First-principles data

DFT (r2SCAN) predicts that Zr2AuO (Cmcm) has an average volume of zirconium atoms by Bader partitioning of 14.9 Å³, an average volume of gold atoms by Bader partitioning of 23.6 Å³ and an average volume of oxygen atoms by Bader partitioning of 10.6 Å³.

DFT (r2SCAN) predicts that intermetallic VPd2Pt4 (C2/m, No. 12) has an average volume of vanadium atoms by Bader partitioning of 9.4 Å³, an average volume of palladium atoms by Bader partitioning of 14.6 Å³ and an average volume of platinum atoms by Bader partitioning of 16.4 Å³.

DFT (r2SCAN) gives intermetallic SrAg4Zn2 (I4/mmm, No. 139) an average volume of strontium atoms by Bader partitioning of 17.7 Å³, an average volume of silver atoms by Bader partitioning of 21.2 Å³ and an average volume of zinc atoms by Bader partitioning of 16.0 Å³.

r2SCAN+rVV10 predicts that bismuth mercury nitride (BiHgN) (C2/m, No. 12) has an average volume of bismuth atoms by Bader partitioning of 37.4 Å³, an average volume of mercury atoms by Bader partitioning of 35.0 Å³ and an average volume of nitrogen atoms by Bader partitioning of 18.8 Å³.